[DD-r²SCAN] monoclinic HfO2 (space group P21/c), Se on O's site, on the O site with 3 Hf neighbours at a mean 2.08 Å, net spin 1 μB at charge +1 and 0 μB at charge 0 (remark: it has rearranged away from the named sites; one charge is never the lowest (negative U); such barriers missed their lab check, and real ones can be far lower): classical thermal barrier for electron capture from the 1D configuration-coordinate model, starting charge state +1 = 1.41 eV, Marcus barrier height for electron trapping at the defect with charge +1 = 1.96 eV
[r²SCAN] wurtzite ZnO (space group #186), Pd-on-Zn substitution, total magnetic moment 2 μB for q = 0 and 1 μB for q = -1 (remark: one charge would lose its carrier to a band; such barriers missed their lab check, and real ones can be far lower): classical thermal barrier for electron capture from the 1D configuration-coordinate model, starting charge state 0 = 0.43 eV
[DD-r²SCAN] 4H-SiC, Ag in an interstitial position, μ_tot(q = 0) = 1 μB, μ_tot(q = -1) = 0 μB, q = -1 in a metastable atomic configuration (remark: one charge is never the lowest (negative U); such barriers missed their lab check, and real ones can be far lower): classical thermal barrier for electron capture from the 1D configuration-coordinate model, starting charge state 0 = 0.05 eV, Marcus barrier height for electron trapping at the defect with charge 0 = 0.03 eV
[DD-r²SCAN] InGaZnO4 (space group #10), zinc–oxygen divacancy (v(Zn)–v(O)), cation-ordered model, O sublattice site surrounded by 2 Ga + 2 Zn at 1.99 Å on average, spin moment 0 μB at charge +2 and 1 μB at charge +1, higher-energy local minimum at charge +1 (remark: one charge is never the lowest (negative U); from an extrapolated curve; such barriers missed their lab check, and real ones can be far lower): classical thermal barrier for electron capture from the 1D configuration-coordinate model, starting charge state +2 = 0.08 eV, Marcus barrier height for electron trapping at the defect with charge +2 = 0.11 eV, E_b (Marcus), hole capture, q = +1 = 0.94 eV
[DD-r²SCAN] wurtzite GaN (space group P63mc), interstitial Ti, net spin 1 μB at charge +3 and 2 μB at charge +2 (remark: one vibration describes it poorly; from an extrapolated curve; such barriers missed their lab check, and real ones can be far lower): classical thermal barrier for electron capture from the 1D configuration-coordinate model, starting charge state +3 = 0.17 eV, classical activation energy for hole capture at charge +2, from the CC diagram = 1.84 eV
[HSE] beta-Ga2O3, C in an interstitial position, μ_tot(q = +3) = 1 μB, μ_tot(q = +2) = 0 μB, q = +2 in a metastable atomic configuration (remark: one charge is never the lowest (negative U); a lower electronic state was found; one vibration describes it poorly; the host also self-traps holes; such barriers missed their lab check, and real ones can be far lower): classical activation energy for hole capture at charge +2, from the CC diagram = 0.00 eV, E_b (Marcus), hole capture, q = +2 = 0.00 eV
[HSE] bixbyite In2O3 (space group Ia-3), Cu on In's site, on the In site with 6 O neighbours at a mean 2.18 Å, net spin 2 μB at charge 0 and 1 μB at charge -1, in a metastable form at charge -1 (remark: the host also self-traps holes; from an extrapolated curve; such barriers missed their lab check, and real ones can be far lower): classical activation energy for hole capture at charge -1, from the CC diagram = 0.23 eV
[r²SCAN] β-Si3N4, vacancy-Ge pair (v(N)–Ge(Si)), N site, CN = 3 (Si), d_avg = 1.73 Å, M = 0 μB (q = +3), 1 μB (q = +2) (remark: one charge is never the lowest (negative U); one vibration describes it poorly; one charge would lose its carrier to a band; such barriers missed their lab check, and real ones can be far lower): classical activation energy for hole capture at charge +2, from the CC diagram = 0.59 eV
[DD-r²SCAN] Si-I, substitutional Mg impurity, total magnetic moment 2 μB for q = 0 and 1 μB for q = -1 (remark: the spin is unsure; the carrier changes its orbital on the way; from an extrapolated curve; such barriers missed their lab check, and real ones can be far lower): classical activation energy for hole capture at charge -1, from the CC diagram = 0.53 eV
[HISS] alpha-quartz SiO2, O-H pair (O(i)–H(i)), μ_tot(q = 0) = 1 μB, μ_tot(q = -1) = 0 μB, q = -1 in a metastable atomic configuration (remark: from an extrapolated curve; such barriers missed their lab check, and real ones can be far lower): classical activation energy for hole capture at charge -1, from the CC diagram = 0.66 eV
[HSE] ZB InP, Au-on-In substitution, total magnetic moment 1 μB for q = -1 and 0 μB for q = -2 (remark: such barriers missed their lab check, and real ones can be far lower): classical thermal barrier for electron capture from the 1D configuration-coordinate model, starting charge state -1 = 0.24 eV, Marcus barrier height for electron trapping at the defect with charge -1 = 0.24 eV, E_b (Marcus), hole capture, q = -2 = 0.85 eV
[HSE] zinc-blende SiGe (space group F-43m), B on Si's site next to a vacancy of Ge, an ordered alloy, net spin 0 μB at charge -1 and 1 μB at charge -2 (remark: the same atoms are lower as another defect; the spin is unsure; the pair isn't bound at some charges; the carrier changes its orbital on the way; such barriers missed their lab check, and real ones can be far lower): classical thermal barrier for electron capture from the 1D configuration-coordinate model, starting charge state -1 = 0.01 eV, Marcus barrier height for electron trapping at the defect with charge -1 = 0.01 eV
[DD-r²SCAN] monoclinic ZrO2 (space group #14), Mo-on-Zr substitution, total magnetic moment 1 μB for q = +1 and 2 μB for q = 0 (remark: the host also self-traps holes; from an extrapolated curve; such barriers missed their lab check, and real ones can be far lower): classical activation energy for hole capture at charge 0, from the CC diagram = 1.16 eV
[DD-r²SCAN] diamond-cubic Ge (space group Fd-3m), vacancy of Ge, net spin 2 μB at charge -2 and 1 μB at charge -3 (remark: the spin is unsure; from an extrapolated curve; such barriers missed their lab check, and real ones can be far lower): classical thermal barrier for electron capture from the 1D configuration-coordinate model, starting charge state -2 = 0.01 eV
[HISS] zinc blende GaAs (space group #216), P-on-Ga substitution, μ_tot(q = +1) = 1 μB, μ_tot(q = 0) = 0 μB, q = 0 in a metastable atomic configuration (remark: the same atoms are lower as another defect; from an extrapolated curve; such barriers missed their lab check, and real ones can be far lower): classical thermal barrier for electron capture from the 1D configuration-coordinate model, starting charge state +1 = 0.22 eV
[HSE] rutile TiO2 (space group P42/mnm), Ag on Ti's site, net spin 0 μB at charge -1 and 1 μB at charge -2, in a metastable form at charge -2 (remark: the spin is unsure; a lower electronic state was found; depends on the cell's size; such barriers missed their lab check, and real ones can be far lower): classical thermal barrier for electron capture from the 1D configuration-coordinate model, starting charge state -1 = 0.31 eV, Marcus barrier height for electron trapping at the defect with charge -1 = 0.33 eV
[r²SCAN] MgO (space group #225), S-on-O substitution, total magnetic moment 0 μB for q = +4 and 1 μB for q = +3 (remark: one charge is never the lowest (negative U); the spin is unsure; an unsure charge correction; one vibration describes it poorly; one charge would lose its carrier to a band; from an extrapolated curve; such barriers missed their lab check, and real ones can be far lower): classical thermal barrier for electron capture from the 1D configuration-coordinate model, starting charge state +4 = 1.30 eV, Marcus barrier height for electron trapping at the defect with charge +4 = 0.51 eV, E_b (Marcus), hole capture, q = +3 = 0.97 eV